Bi2PdZr6 (space group #157), neutral Zr vacancy defect (Vac_Zr) (13-fold site), 27-atom simulation cell by HSE → density of electronic states g(E) within roughly 0.4 eV on either side of the Fermi level 0.634 states/eV per atom
Al3RhHf2 (space group #166), Ni substitutional on Rh (Ni_Rh), 1 in every 4 substituted by r²SCAN → density of electronic states g(E) within roughly 0.4 eV on either side of the Fermi level 0.686 states/eV per atom
PdPtSi (space group #6), Ga substitutional on Pt (Ga_Pt) (site 1 of 3), 1 in every 12 substituted by r²SCAN → density of electronic states g(E) within roughly 0.4 eV on either side of the Fermi level 0.163 states/eV per atom
ZnMgO2 (space group #129), (100) slab, 6.0 Å thin film by rigid-ion Morse (force field) → surface energy σ 2.0 J m⁻²
Al2InAs3 (space group #1) by HSE → calculated widest DOS gap near the Fermi level EF 1.782 eV, calculated E_gap (HOMO-LUMO) 1.782 eV
GaNiPt2 (space group #123), neutral Pt antisite on the Ga site (Pt_Ga), 32-atom simulation cell by GGA-PBEsol → density of electronic states g(E) within roughly 0.4 eV on either side of the Fermi level 0.911 states/eV per atom, DOS spin polarization near EF -19.03 %, total magnetization of the cell 5.912 μ_B, max. atomic spin moment ms 0.510 μ_B
Ba4SbI5 (space group C2/m) by GGA-PBEsol (remark: doubtful) → average ε∞ 4.582, polarization-averaged long-wavelength refractive index 2.140
AgTl2CrCl6 (space group C2/m), (010) surface, 13.8 Å film by GGA-PBEsol → E_vac − E_CBM 5.2 eV